Computed values

Q: What does RPBE on r2SCAN geometries give for substitutional vanadium on an nickel site in a-Ni₅₅W₄₅ (mean over sites) (remark: not checked against measurements; a learned potential made the glass; only 2 sites gave a value; sites were chosen for an easy hop of the host's atom)?
A: The dopant–vacancy pair binding energy, adjacent Ni vacancy, positive if attractive is -0.08 eV.

Q: What does DFT-r2SCAN give for Re on Ni's site in amorphous Ni60Nb40 (mean over sites) (remark: not checked against measurements; a learned potential made the glass; only 2 sites gave a value; sites were chosen for an easy hop of the host's atom)?
A: The dopant–vacancy pair binding energy, adjacent Ni vacancy, positive if attractive is 0.08 eV and the activation barrier for a jump into an adjacent vacant Ni site is 0.29 eV.